orthorhombic LaRuIn₂ [Cmcm] by r2SCAN → shear elastic modulus 24.5 GPa, elastic modulus (E) 66.3 GPa, Poisson coefficient 0.35, ρ_calc 8.39 g/cm^3, hydrostatic bulk modulus 75.6 GPa, universal anisotropy index (5G_V/GR + KV/KR − 6) 7.8
hexagonal Sc₃RhPd₂Sn₃ [P6̄2m] by r2SCAN → shear elastic modulus 56.0 GPa, elastic modulus (E) 145 GPa, Poisson coefficient 0.30, ρ_calc 7.79 g/cm^3, hydrostatic bulk modulus 117 GPa, universal anisotropy index (5G_V/GR + KV/KR − 6) 0.27
tetragonal CdBeTe₂ [P4̄m2] by r2SCAN+rVV10 → shear elastic modulus 22.5 GPa, elastic modulus (E) 58.8 GPa, Poisson coefficient 0.31, ρ_calc 5.57 g/cm^3, hydrostatic bulk modulus 50.3 GPa, universal anisotropy index (5G_V/GR + KV/KR − 6) 0.48
Gd2W4O15 [P21/c] by r2SCAN → shear elastic modulus 28.1 GPa, elastic modulus (E) 70.7 GPa, Poisson coefficient 0.26, ρ_calc 6.24 g/cm^3, hydrostatic bulk modulus 45.5 GPa, universal anisotropy index (5G_V/GR + KV/KR − 6) 0.66
tetragonal Ni₄Zn [I4/m] by r2SCAN → shear elastic modulus 84.9 GPa, elastic modulus (E) 223 GPa, Poisson coefficient 0.31, ρ_calc 9.13 g/cm^3, hydrostatic bulk modulus 196 GPa, universal anisotropy index (5G_V/GR + KV/KR − 6) 1.1
tetragonal V₃S₂ [I4/mmm] by r2SCAN+rVV10 → shear elastic modulus 56.5 GPa, elastic modulus (E) 130 GPa, Poisson coefficient 0.15, ρ_calc 4.83 g/cm^3, hydrostatic bulk modulus 48.7 GPa, universal anisotropy index (5G_V/GR + KV/KR − 6) 3.8
orthorhombic DyPtAl [Pnma] by r2SCAN → shear elastic modulus 39.9 GPa, elastic modulus (E) 108 GPa, Poisson coefficient 0.35, ρ_calc 10.9 g/cm^3, hydrostatic bulk modulus 124 GPa, universal anisotropy index (5G_V/GR + KV/KR − 6) 0.79
triclinic C₁₈H₂₀CuN₂O₄ [P1̄] by r2SCAN+rVV10 → shear elastic modulus 5.4 GPa, elastic modulus (E) 14.4 GPa, Poisson coefficient 0.32, ρ_calc 1.68 g/cm^3, hydrostatic bulk modulus 12.7 GPa, universal anisotropy index (5G_V/GR + KV/KR − 6) 5.0
trigonal Sr₂CaO₃ [P3̄m1] by r2SCAN → shear elastic modulus 64.3 GPa, elastic modulus (E) 159 GPa, Poisson coefficient 0.23, ρ_calc 4.55 g/cm^3, hydrostatic bulk modulus 99.9 GPa, universal anisotropy index (5G_V/GR + KV/KR − 6) 0.03
cubic HfRuAl₃ [Pm3̄m] by r2SCAN → shear elastic modulus 73.8 GPa, elastic modulus (E) 190 GPa, Poisson coefficient 0.29, ρ_calc 7.45 g/cm^3, hydrostatic bulk modulus 151 GPa, universal anisotropy index (5G_V/GR + KV/KR − 6) 0.64
monoclinic Ca₂Ge₃O₈ [C2/m] by r2SCAN → shear elastic modulus 64.0 GPa, elastic modulus (E) 168 GPa, Poisson coefficient 0.31, ρ_calc 4.68 g/cm^3, hydrostatic bulk modulus 146 GPa, universal anisotropy index (5G_V/GR + KV/KR − 6) 1.1
rhombohedral yttrium fluorosulfide (YSF) [R3̄m] by r2SCAN → shear elastic modulus 36.9 GPa, elastic modulus (E) 96.4 GPa, Poisson coefficient 0.31, ρ_calc 3.97 g/cm^3, hydrostatic bulk modulus 82.6 GPa, universal anisotropy index (5G_V/GR + KV/KR − 6) 1.3 [observed: YSF (hexagonal β, P63/mmc): density 3.97 g/cm³ (X-ray density)]
CrB-type strontium monosilicide [Cmcm] by r2SCAN → shear elastic modulus 33.6 GPa, elastic modulus (E) 81.4 GPa, Poisson coefficient 0.21, ρ_calc 3.47 g/cm^3, hydrostatic bulk modulus 46.6 GPa, universal anisotropy index (5G_V/GR + KV/KR − 6) 0.26 [observed: density 3.49 g/cm³ (X-ray)]
monoclinic Na₂Tl₂P₂S₆ [C2/m] by r2SCAN+rVV10 → shear elastic modulus 9.3 GPa, elastic modulus (E) 25.0 GPa, Poisson coefficient 0.34, ρ_calc 3.90 g/cm^3, hydrostatic bulk modulus 24.3 GPa, universal anisotropy index (5G_V/GR + KV/KR − 6) 2.4
hexagonal Y₃CuGeSe₇ [P6₃] by r2SCAN → shear elastic modulus 26.5 GPa, elastic modulus (E) 68.6 GPa, Poisson coefficient 0.29, ρ_calc 5.63 g/cm^3, hydrostatic bulk modulus 52.3 GPa, universal anisotropy index (5G_V/GR + KV/KR − 6) 1.2 [observed: density 5.773 g/cm³ (hexagonal, calculated from X-ray cell)]
monoclinic Ca₂AgZnN [P2₁/m] by r2SCAN → shear elastic modulus 19.8 GPa, elastic modulus (E) 52.8 GPa, Poisson coefficient 0.33, ρ_calc 4.50 g/cm^3, hydrostatic bulk modulus 51.4 GPa, universal anisotropy index (5G_V/GR + KV/KR − 6) 2.5